1. splitting of Si(OSiH₃)₂(OH)-OSiH₃ (SiO₂ model cluster) at the Si–O bond by H₂O₂ (its O–O bond remaining unbroken) under aqueous conditions, 3 added explicit waters, c(etchant) = 1 mol/L, along the associative path: PBE0-D3(BJ)/SMD//B3LYP-D4 (remark: this method missed its lab check) activation free energy at 25 °C (largest rise from the reactants or any earlier minimum) 91.5 kJ/mol, per-bond log10 TST rate (rate in s⁻¹) for 1 M etchant at T = 25 °C -3.2
2. water attack on cluster-modeled SiGe (Ge(OH)₃-SiH₃) with Ge-Si bond rupture in aqueous solution, competing direct path, no adduct formed, not the lowest path found, 3 extra explicit waters, pure water: LC-ωPBE-D3(BJ)/SMD//B3LYP-D4 (remark: this method missed its lab check; ωB97M-V's barriers for Ge and SiGe are far above those from measured etch rates) activation free energy at 25 °C (largest rise from the reactants or any earlier minimum) 184.4 kJ/mol
3. the aqueous cleavage of the Si-N bond of Si(NH2)-NH at a corner of the cage Si4(NH)6, whose other corners bear H (a cluster model of silicon nitride) by HF with H3O⁺, 3 further explicit waters, etchant at 1 mol/L, its parts already together, an alternative to the lowest path found, associative path: LC-ωPBE-D3(BJ)/SMD//B3LYP-D4 (remark: this method missed its lab check; ωB97M-V's Si-N barriers are far below those from measured etch rates) activation free energy at 25 °C (largest rise from the reactants or any earlier minimum) 26.7 kJ/mol
4. aqueous Si-N scission with OH⁻ as the etching species (Si(NH₂)₃-NHSi(CH₃)₃ cluster for SiCN), 3 added explicit waters, c(etchant) = 1 mol/L, along the associative path: ωB97M-V/C-PCM//B3LYP-D4 (remark: this method missed its lab check; ωB97M-V's Si-N barriers are far below those from measured etch rates) activation free energy at 25 °C (largest rise from the reactants or any earlier minimum) 81.7 kJ/mol, per-bond log10 TST rate (rate in s⁻¹) for 1 M etchant at T = 25 °C -1.5
5. water-induced Ge–Ge bond scission in the GeH(GeH₃)F-GeH₃ cluster model of germanium in aqueous solution, 3 additional explicit water molecules, pure water, associative mechanism: ωB97M-V/SMD//B3LYP-D4 (remark: this method missed its lab check; ωB97M-V's barriers for Ge and SiGe are far above those from measured etch rates) activation free energy at 25 °C (largest rise from the reactants or any earlier minimum) 142.4 kJ/mol, base-10 logarithm of the per-bond Eyring rate (s⁻¹) in neat water at 25 °C -12.2
6. the aqueous cleavage of the Si-F bond of Si(OH)3-F by OH⁻, 3 further explicit waters, etchant at 1 mol/L, associative path: ωB97M-V/C-PCM//B3LYP-D4 (remark: this method missed its lab check) activation free energy at 25 °C (largest rise from the reactants or any earlier minimum) 47.2 kJ/mol, per-bond log10 TST rate (rate in s⁻¹) for 1 M etchant at T = 25 °C 4.5
7. aq. H₂O₂ oxidation of Ga(OH)₂(H₂O)-SbH₂ (Ga-Sb bond, GaSb cluster model), 3 addl. explicit H2O, 1 M etchant, alt. path (not lowest found), stepwise oxidation: r²SCAN-D4/SMD//B3LYP-D4 (remark: this method missed its lab check; a closed shell was kept, though an open one is lower; the metal has fewer neighbors than in many solids, so may react far more easily than its film; the metal may hold too few waters; ωB97M-V's barriers on metals are below measured ones) activation free energy at 25 °C (largest rise from the reactants or any earlier minimum) 50.6 kJ/mol
8. aqueous Y-O scission with HF₂⁻ as the etching species (YF₂(H₂O)-OY(OH)₂(H₂O) cluster for Y₂O₃), microsolvated by 3 extra waters, 1 mol/L etchant, metal binds the entering ligand first: ωB97M-V/SMD//B3LYP-D4 (remark: this method missed its lab check; rough, as its top isn't a saddle; the metal has fewer neighbors than in many solids, so may react far more easily than its film; the metal may hold too few waters; ωB97M-V's barriers on metals are below measured ones; forms with a further bridge, which can be much lower, were left out) activation free energy at 25 °C (largest rise from the reactants or any earlier minimum) 40.2 kJ/mol, per-bond log10 TST rate (rate in s⁻¹) for 1 M etchant at T = 25 °C 5.7
9. rupture of the Si–O linkage of Si(OSiH₃)(OH)₂-OSiH₃ (a molecular model of SiO₂) on attack by HF together with H₃PO₄ in water, reactants plus 3 explicit H2O, preformed etchant complex conc. 1 M, associative mechanism: ωB97M-V/SMD//B3LYP-D4 (remark: this method missed its lab check) activation free energy at 25 °C (largest rise from the reactants or any earlier minimum) 60.5 kJ/mol, log10 of the reaction rate per bond in 1/s from the Eyring equation at 25 °C with the preassociated etchant complex at 1 M 2.2
10. aqueous Si–N bond cleavage in Si(NH₂)₃-NHSiF₃ (Si3N4 cluster model) by H2O with the assistance of H₃PO₄, 3 additional explicit water molecules, 1 M etchant, associative pathway, not the lowest path found: r²SCAN-D4/SMD//B3LYP-D4 (remark: this method missed its lab check; ωB97M-V's Si-N barriers are far below those from measured etch rates) activation free energy at 25 °C (largest rise from the reactants or any earlier minimum) 107.9 kJ/mol
11. aqueous cleavage of the Si-Si bond of Si(OH)3-SiH2BH3⁻ (a cluster model of boron-doped silicon) by HF, 3 added explicit waters, c(etchant) = 1 mol/L, along the associative path: r²SCAN-D4/SMD//B3LYP-D4 (remark: this method missed its lab check) activation free energy at 25 °C (largest rise from the reactants or any earlier minimum) 159.3 kJ/mol, per-bond log10 TST rate (rate in s⁻¹) for 1 M etchant at T = 25 °C -15.1
12. the aqueous cleavage of the Si-N bond of Si(NH2)2-NH in the ring Si(NH2)2NH(SiH2NH) (a cluster model of silicon nitride) by HF, 3 further explicit waters, etchant at 1 mol/L, associative path: PBE0-D3(BJ)/SMD//B3LYP-D4 (remark: this method missed its lab check; probably overstates the barrier, as another protonated group would leave first; ωB97M-V's Si-N barriers are far below those from measured etch rates) activation free energy at 25 °C (largest rise from the reactants or any earlier minimum) 15.4 kJ/mol, per-bond log10 TST rate (rate in s⁻¹) for 1 M etchant at T = 25 °C 10.1